Calculated properties

crystal; space group; case; expt.; theory; remark; result
Ba2CdO3 (barium cadmium oxide); No. 71; (110)-oriented surface; -; r²SCAN+rVV10; "about 0.6 eV less on a face of like energy; the crystal distorts in a learned potential"; "ionization energy (IE) calculated with a semilocal XC functional 3.65 eV; electron affinity (semilocal DFT) 2.66 eV"
CaCuN (calcium copper nitride); No. 131; (101)-oriented surface; -; r2SCAN meta-GGA; -; E_vac − E_F 2.41 eV
LiSr2CuAs2; Pmmn; -; -; r²SCAN+rVV10; -; magnetic moment 0.00 Bohr magnetons per atom
Lu5Tl4B8 (lutetium thallium boride); No. 166; -; -; r²SCAN+rVV10; -; formation energy -0.57 eV/atom
InAl2P3; Cmc21; -; -; r2SCAN meta-GGA; -; formation energy -0.62 eV/atom
W4Ti14B4C17; No. 166; -; -; r2SCAN meta-GGA; -; magnetic moment 0.00 Bohr magnetons per atom
magnesium selenide; No. 194; -; -; r2SCAN meta-GGA; -; mean atomic volume 24.6 Å³ per atom
RhSn12Ge2TaO32; Fmmm; -; -; G₀W₀@r²SCAN, before the exciton; -; theoretical E_g (G0W0, no excitonic correction) 1.99 eV
Ca4TiSn3O12 (calcium titanium tin oxide); No. 2; -; -; r2SCAN meta-GGA; -; "calculated density 5.21 g cm⁻³; energy above the lowest-energy combination of other phases 7 meV atom⁻¹; atomisation energy per atom 5.57 eV/atom"
Mg3V2O8; Cmce; -; optical gap 3.85 eV (fundamental absorption boundary, optical absorption); r2SCAN meta-GGA; -; theoretical band gap 3.72 eV
TaNbSi (tantalum niobium silicide); No. 62; (210)-oriented surface; -; r2SCAN meta-GGA; -; adsorption energy of intact CH4 (r²SCAN) -0.19 eV
V5La4Pb6Sr2S22; No. 2; -; -; HSE06 hybrid DFT; -; theoretical lowest direct bandgap 1.34 eV
Lu6Pt7Cu intermetallic; No. 148; (01-12)-oriented surface; -; r2SCAN meta-GGA; -; surface formation energy 1.40 J/m2
Ta2NiRhBe2; Cmcm; (023) surface, no spin; -; r2SCAN meta-GGA; -; surface formation energy 2.40 J/m2
Ag2Nb3O7F3; Cc; -; -; HSE06 hybrid DFT; -; theoretical band gap 3.11 eV
rocksalt zinc sulphide; No. 225; -; "ZnS (hexagonal, P63mc): density 4.09 g/cm³; ZnS (phase not stated): cohesive energy 615.51 kJ/mol, or 3.1897 eV per atom (enthalpy of atomisation at 298.15 K)"; r2SCAN meta-GGA; -; "calculated density 4.99 g cm⁻³; energy above the lowest-energy combination of other phases 311 meV atom⁻¹; atomisation energy per atom 2.88 eV/atom"